Simulation summary

Crystal & Space group & System & Theory & Remark & Result \\
\hline
amorphous phase of InGaZnO4 (3 K/ps quench) & - & O atom (neighbours In at 2.05 Å (which has 6 O), In at 2.06 Å (6 O), In at 2.34 Å (6 O)), sample 4, generated by quenching, no defect introduced, smeared by 1 eV, energy axis anchored to the peak position measured for ZnO & LAK with a full core hole on r2SCAN geometries & not checked against measurements; a learned potential made the glass & oxygen K-edge photoabsorption cross section at peak 1 of 3 1.06 Mb; σ_abs at O K-edge peak 2 of 3 0.74 Mb; O K-edge NEXAFS cross section at the 3rd of 3 maxima 0.41 Mb \\
(Ca, Zr)-codoped w-AlN with Ca on 16.7% and Zr on 16.7% of cation sites & - & (0001)-oriented film at +1% biaxial strain, single Al32Ca8Zr8N48 special quasirandom structure & r2SCAN+rVV10 & - & mean basal-plane Born effective charge of N (⊥ c) -2.75 e; mean Z*zz of N (z ∥ c) -2.89 e \\
the reaction chain-C6* → CCCCC* + C* on Al/Ir-terminated IrAl(110) & - & chain-C6: a chain of bare carbon atoms & harmonic transition-state theory on rev-vdW-DF2 & this method missed its lab check on barriers & log10 k_fwd (s⁻¹) at 200 °C -7.8; log10 k_fwd (s⁻¹) at 300 °C -4.2; log10 k_fwd (s⁻¹) at 400 °C -1.7; log10 of the backward rate constant in site⁻¹ s⁻¹ at 300 °C and unit coverages 1.8 \\
gaseous C5F12⁻ & - & doublet, much stretched, anion of: perfluoropentane & ωB97X-D3(BJ) & - & d_min(C–F) 1.328 angstrom; shortest C-C distance 1.482 Å \\
GeO2 film on the Ge(001) substrate in model 2 & - & Ge atom (bonded to 1 H at 1.52 Å and 3 Ge at 2.46 to 2.52 Å; 0.2 Å into the Ge from the interface) in a stack & HSE06 & one small model of the interface & ground-state Ge partial charge from intrinsic atomic orbitals 0.04 e \\
beta-Si3N4 & P63/m & Si on N's site next to interstitial H, charge +1, spin 1/2, on the N site with 3 Si at a mean 1.74 Å, about Cs symmetry, nucleus: Si with 3 N at 1.72 to 1.75 Å and 1 Si at 2.19 Å, 2.19 Å from the atom with the most spin, mean of 2 alike & HSE06 & this charge is never the stable one; the isotropic part lacks core polarization & isotropic hyperfine constant a(²⁹Si) -24.2 MHz; ²⁹Si anisotropic HFCC A_aniso (A∥ = A_iso + 2A_aniso) -4.39 MHz \\
amorphous Ga-Zn oxide (Ga:Zn = 1:2) & - & Zn atom (neighbours O at 1.90, 1.97, 2.03 and 2.27 Å; H at 1.85 Å; nearest metal Zn at 2.91 Å; 1.85 Å from the defect) at interstitial H (charge 0; as H on metal; nearest metals Zn at 1.7 Å, Zn at 1.9 Å, Ga at 2.9 Å, Zn at 3.6 Å and Ga at 3.7 Å) & HSE06 on r2SCAN geometries & a learned potential made the glass; the structure isn't a minimum in HSE06; the isotropic part lacks core polarization; this form is never the stable one in HSE06 & isotropic ⁶⁷Zn hyperfine coupling constant -44.9 MHz; principal ⁶⁷Zn hyperfine coupling constant of smallest magnitude -33.6 MHz; principal value of A(⁶⁷Zn) with the second-largest magnitude -45.7 MHz; zinc-67 principal hyperfine parameter A of largest magnitude -55.3 MHz \\
amorphous In-Zn oxide (In:Zn = 1:1) & - & O atom (bonded to 2 In and 2 Zn at 1.94 to 2.25 Å), defect-free, quenched sample 2 & HSE06 on r2SCAN geometries & such values missed their lab check; a learned potential made the glass & ¹⁷O quadrupole coupling C_Q (eQV_zz/h) 1.31 MHz \\
amorphous HfO2 with 6.7 OH per nm² & - & reaction HfCl4 → HfCl3* + Cl* at a full inhibitor layer of butylamine (bound by BuNH2 + OH* → C4H10N* + H2O; 4.2 per nm²), 1.19 nm² cell, gas at 10 Pa & transition-state theory on rev-vdW-DF2//r2SCAN+rVV10 & not checked against measurements; from a constrained structure, not a true saddle; one patch of a glass that a learned potential made; other bonds change too; the product can fall back, so it assumes a further step that takes 1 s; with estimated vibrations & log10 of the net turnover frequency in s⁻¹ at 150 °C, neglecting competing reactions 4.2; log10 of the net turnover frequency in s⁻¹ at 250 °C, neglecting competing reactions 2.9; log10 of the net turnover frequency in s⁻¹ at 350 °C, neglecting competing reactions 0.3 \\
amorphous In-Ga-Zn-O (In:Ga:Zn = 2:1:2) & - & Zn atom (bonded to 4 O; 3.07 Å from the defect) at an O vacancy holding two H (charge 0; as two H on metals; the missing O was bonded to 2 In and 2 Zn; nearest metals In at 2.2 Å, In at 2.2 Å, Zn at 2.6 Å, Zn at 3.1 Å and In at 3.7 Å) & LAK on r2SCAN geometries & such values missed their lab check; a learned potential made the glass & QCC C_Q for Zn-67 25.7 MHz \\
polar orthorhombic (space group No. 29) HfO2 co-substituted with Al (12.5% of cation sites) and Ce (6.25% of cation sites) plus compensating O-site vacancies (3.12% of O sites) & - & fully relaxed, one Hf26Al4Ce2O62 SQS, uniform switching through the tetragonal P4_2/nmc structure & r2SCAN+rVV10 & not checked against measurements; the tetragonal structure is distorted; the reversed state isn't stable & barrier to reach the tetragonal phase 22.3 meV per formula unit \\
beta-gallium(III) oxide & #12 & Pt-for-Ga substitution, on Ga bonded to 6 O at 2.00 Å on average, magnetization 1 μB per cell at charge 0 and 0 μB per cell at charge -1 & HISS & the host also self-traps holes; such barriers missed their lab check, and real ones can be far lower & classical hole trapping barrier from configuration-coordinate potential energy curves, defect charge -1 before capture 2.48 eV; hole capture barrier from Marcus theory (initial charge state -1) 1.49 eV \\
AlAs & F-43m & Sb on As's site at the antiphase boundary on (110), after sliding sideways from the ideal structure, charge 0 & r2SCAN & not checked against measurements; the reference site may not be converged & E_seg at the site nearest the fault plane, negative for binding -0.340 eV \\
molybdenum phosphide & #187 & freestanding (10-10) thin film (t = 0.84 nm), asymmetric slab of 6 atomic layers, ordered Cl adlayer of 9.7 atoms/nm² on the P-terminated top surface, T = 300 K, transport along [0001] & PBEsol + non-self-consistent spin-orbit coupling on rescaled r2SCAN geometries & not checked against measurements; the adsorbed atoms are so close that they probably repel and overlap & ballistic-limit G/W (chemical potential shift Δμ = -0.2 eV) 7.48 G₀/nm; ballistic-limit G/W (chemical potential shift Δμ = -0.1 eV) 8.08 G₀/nm; ballistic-limit G/W (chemical potential shift Δμ = +0.1 eV) 7.12 G₀/nm; ballistic-limit G/W (chemical potential shift Δμ = +0.2 eV) 6.09 G₀/nm \\
the aqueous conversion of [WO2(C2H5O2)(OH)(H2O)] (distorted octahedral, singlet, ligand bound by 1 alcohol O and 1 alcohol OH, protonated at coordinated alcohol O) to [WO2(C2H5O2)(OH)] (trigonal bipyramidal, singlet, ligand bound by 1 alcohol O and 1 alcohol OH, protonated at coordinated alcohol O) & - & balanced by liquid water; ligand, in any protonation state: ethylene glycol & PBE0-D3(BJ)/SMD//B3LYP-D4 with no outer waters & not checked against measurements & change in standard Gibbs free energy at 25 °C 4.6 kJ/mol \\
Rh(acac)(cod) adsorbed on Rh(111) precovered with 2.5 CH3 per nm² & - & 1.57 nm² cell, acac: acetylacetonate, cod: 1,5-cyclooctadiene & r2SCAN+rVV10//rev-vdW-DF2 & the same calculation in rev-vdW-DF2 missed its lab check on clean surfaces; the layer rearranges into a higher form than its reference, and a lower one may exist; the search may have missed a lower arrangement of the layer; the slab's lower magnetic state isn't used & adsorption energy (negative values indicate binding) -2.95 eV; ΔE_ads relative to the clean surface (positive = weaker adsorption) 0.42 eV \\